First-principles data

Within GGA-PBEsol, C49 ZrSi2 (r2SCAN cell and atomic positions, with b > a > c) is found to have a mean Fermi velocity v_F of 6.40 ×10⁵ m/s.
Within LAK, Ru3LaSi2 (space group P6/mmm, hexagonal) (r2SCAN-optimized geometry) is found to have a mean Fermi velocity v_F of 4.32 ×10⁵ m/s.
Within HSE, BiPbPd2 (space group Cm, monoclinic) (r2SCAN cell and atomic positions, with b > a > c) is found to have a mean Fermi velocity v_F of 7.69 ×10⁵ m/s.
Within r2SCAN + SOC, BaCuSn2 (space group Cmcm) (r2SCAN structure, axes c < a < b) is found to have a mean Fermi velocity v_F of 6.63 ×10⁵ m/s.
Within r2SCAN + SOC, PdTe2 (space group P-3m1, trigonal) (r2SCAN-optimized geometry) (remark: without dispersion, so weakly bound layers or chains may lie too far apart) is found to have a mean Fermi velocity v_F of 7.47 ×10⁵ m/s.
Within LAK, Al3Pt5 (space group Pbam, orthorhombic) (r2SCAN cell and atomic positions, with b > a > c) is found to have a mean Fermi velocity v_F of 5.88 ×10⁵ m/s.
Within HSE, Lu5Si3 (space group P63/mcm, hexagonal) (r2SCAN-optimized geometry) is found to have a mean Fermi velocity v_F of 3.71 ×10⁵ m/s.
Within LAK, PbCa (space group P4/mmm, tetragonal) (r2SCAN-optimized geometry) (remark: the lattice has imaginary phonons at 295 K in one or more functionals) is found to have a mean Fermi velocity v_F of 12.4 ×10⁵ m/s.
Within r2SCAN + SOC, SnPd2Y (space group Fm-3m, cubic) (r2SCAN-optimized geometry) (remark: the lattice has imaginary phonons at 295 K in one or more functionals) is found to have a mean Fermi velocity v_F of 5.94 ×10⁵ m/s.
Within r²SCAN, HfGa (space group Pbcm) (r2SCAN structure, axes c < b < a) is found to have a mean Fermi velocity v_F of 3.29 ×10⁵ m/s.
Within r²SCAN, Rh3P2 (space group P-4m2, tetragonal) (r2SCAN-optimized geometry) (remark: the lattice has imaginary phonons at 295 K in one or more functionals) is found to have a mean Fermi velocity v_F of 4.28 ×10⁵ m/s.
Within r²SCAN, Rh2CsAs2 (space group I4/mmm, tetragonal) (r2SCAN-optimized geometry) is found to have a mean Fermi velocity v_F of 5.98 ×10⁵ m/s.
Pd2BaP2 (space group P4/mmm, tetragonal) (r2SCAN-optimized geometry) was studied in r2SCAN + SOC, where its mean Fermi velocity v_F equals 8.96 ×10⁵ m/s.
Within r2SCAN + SOC, ScRhGe (space group P-62m) (r2SCAN structure) is found to have a mean Fermi velocity v_F of 6.04 ×10⁵ m/s.
Within HSE, Cu2MgY2 (space group P4/mbm, tetragonal) (r2SCAN-optimized geometry) is found to have a mean Fermi velocity v_F of 4.51 ×10⁵ m/s.
B2 AuLu (r2SCAN-optimized geometry) was studied in GGA-PBEsol, where its mean Fermi velocity v_F equals 8.03 ×10⁵ m/s.